First-principles data

Q: What does GGA-PBEsol give for GaAlN2 (P3m1) (-1% biaxial strain in the (0001) plane)?
A: The mh* (harmonic average over directions) is 0.598 m0, the E_strained − E_unstrained is 3.232 meV atom⁻¹ and the half-trace of the in-plane stress tensor (compression negative) is -4.632 GPa.

Task: estimate the mBJ result for GeTiO3 (P4mm).
Answer: mh* (harmonic average over directions) 0.730 m0

Task: estimate the r²SCAN result for W4S7Se (P3m1) (-3% strain along [11-20], no Poisson relaxation).
Answer: mh* (harmonic average over directions) 0.936 m0

Task: estimate the DFT-LDA result for a nanosheet of InGaSSe.
Answer: mh* (harmonic average over directions) 0.269 m0

Task: estimate the GGA-PBE result for La3TaO7 (Cmmm) (-1% biaxial strain in the (001) plane).
Answer: mh* (harmonic average over directions) 2.101 m0, E_strained − E_unstrained 2.296 meV atom⁻¹ and half-trace of the in-plane stress tensor (compression negative) -2.154 GPa

Q: What does GGA-PBEsol give for B3AsSb2 (I-4m2)?
A: The mh* (harmonic average over directions) is 0.213 m0.

Task: estimate the PBE+D3(BJ) result for CaSnO3 (R-3) (at a pressure of 6 GPa) (remark: doubtful).
Answer: mh* (harmonic average over directions) 2.093 m0

Q: What does PW91 give for SnCdZn4O6 (R3)?
A: The mh* (harmonic average over directions) is 0.670 m0.

Q: What does GGA-PBE give for InAl3O6 (Cm) (remark: doubtful)?
A: The mh* (harmonic average over directions) is 2.931 m0.

Task: estimate the mBJ result for Sr2AlTaO6 (P4/mmm) ((110) biaxial strain, ε = +1.5%) (remark: doubtful).
Answer: mh* (harmonic average over directions) 1.496 m0

Q: What does vdW-DF2 give for YInB2N4 (Cm) (remark: doubtful)?
A: The mh* (harmonic average over directions) is 1.351 m0.

Task: estimate the GGA-PBEsol result for CdPtCl6 (R-3) (remark: doubtful).
Answer: mh* (harmonic average over directions) 1.892 m0

Task: estimate the PBEsol+D3 result for CdZnTe2 (P3m1) ((0001) biaxial strain, ε = -0.75%).
Answer: mh* (harmonic average over directions) 0.226 m0, E_strained − E_unstrained 0.808 meV atom⁻¹ and half-trace of the in-plane stress tensor (compression negative) -0.613 GPa

Task: estimate the GGA-PBEsol result for Pb2ZrTiO6 (Pmm2) (remark: doubtful).
Answer: mh* (harmonic average over directions) 0.509 m0

Q: What does GGA-PBEsol give for ScInN2 (P3m1)?
A: The mh* (harmonic average over directions) is 0.406 m0.

Q: What does r²SCAN give for Y3GaO6 (R3) (remark: doubtful)?
A: The mh* (harmonic average over directions) is 2.748 m0.

Task: estimate the GLLB-SC result for OsSb2 (Pnnm) (-2% uniaxial strain along [100]).
Answer: mh* (harmonic average over directions) 0.369 m0

Task: estimate the GGA-PBE result for Ba2SnTiO6 (P4/mmm) (-2% biaxial strain in the (001) plane) (remark: doubtful).
Answer: mh* (harmonic average over directions) 1.354 m0

Q: What does GGA-PBEsol give for Sn3TeSe5 (P31m) (remark: doubtful: the gap is so narrow that the bands may be inverted)?
A: The mh* (harmonic average over directions) is 0.669 m0.

Q: What does r²SCAN give for a nanosheet of W2SSe3 (uniaxial strain of +2% in the sheet plane, transverse to the shortest primitive vector)?
A: The mh* (harmonic average over directions) is 0.408 m0, the E_strained − E_unstrained is 4.680 meV atom⁻¹ and the uniaxial stress as force per unit width (positive for tension) is 2.425 N/m.

Q: What does optB88-vdW give for tetragonal PbTiO3 (P4mm) (ε_[110] = -1.6%, uniaxial)?
A: The mh* (harmonic average over directions) is 0.481 m0.

Task: estimate the AM05 result for NiSnO3 (R-3) (remark: doubtful).
Answer: mh* (harmonic average over directions) 6.364 m0

Task: estimate the GGA-PBEsol result for Al4PAs2Sb (Pmm2).
Answer: mh* (harmonic average over directions) 0.345 m0, Hill-averaged shear modulus GH 37.62 GPa, E_VRH 95.64 GPa, Poisson's ratio νH in the Hill approximation 0.271 and calculated Vickers hardness (empirical relation) 5.680 GPa

Q: What does GGA-PBEsol give for BaAl2ZrO6 (P4/mmm)?
A: The mh* (harmonic average over directions) is 1.832 m0.